{"compound": "Mo2N(001) slab (β phase, Mo/N termination) with MoN adsorbed", "method": "optB88-vdW//rev-vdW-DF2", "remark": "the same calculation in rev-vdW-DF2 missed its lab check", "ΔE_f (vs. Mo(s), NH3(g), H2(g)) [eV]": 1.19}